[r²SCAN] ReEuBa2O6 in Fm-3m, No. 225 (remark: not the ground state; doubtful: it includes the strain energy of another functional's geometry): E_f = -2.76 eV per atom
[r²SCAN] OsLi3O4 in C2/m, No. 12 (remark: not the ground state): E_f = -1.76 eV per atom